Simulation summary

Formula	Symmetry	Functional	Volume per atom [Å3/atom]
orthorhombic ordered CdS0.75Se0.25	#25	DFT-PBEsol	25.5